ordered BaTe0.6S0.2Se0.2 in Cm, No. 8, [001], [010] shear strain component = +5.4% | HSE06 hybrid DFT (remark: without LO-TO splitting) | highest zone-center phonon frequency 182 cm-1
CaLaAuCu in F-43m | DFT-LDA (remark: without LO-TO splitting) | highest zone-center phonon frequency 179 cm-1